Calculated properties

Ti₄CoIr₈Al₃ [P4/mmm], at 8 GPa | DFT-PBEsol | density of states within about 0.4 eV of the Fermi level: 0.718 states/eV per atom | spin polarisation near the Fermi level: -16.59 % | largest spin moment on one atom: 1.896 μB
CoMn [P3m1], -2.4% biaxial strain in the (10-10) plane | PBEsol+DMFT | largest lasting moment of a d shell in the paramagnet: 0.521 μB | largest instantaneous moment of a d shell: 2.072 μB | mass enhancement of the quasiparticles: 1.627
Nb7Ni6 [R-3m], at 20 GPa | DFT-PBEsol | volume: 13.0 Å³ per atom
thortveitite-type In₂Ge₂O₇ [C2/m] | DFT-PBEsol | hole mass (harmonic mean over directions): 1.216 m_e